First-principles data

With r2SCAN+U, we obtain for orthorhombic HfO₃V (Cmcm, No. 63) a modulus of rigidity (G) of 98 GPa and an E-modulus of 250 GPa.